Simulation summary

1. Sc$_{2}$PdCu$_{2}$ (space group P4/mbm, no. 127), (101) facet, 12.3 Å slab: hybrid DFT (HSE06) theoretical VBM–CBM gap 0.00 eV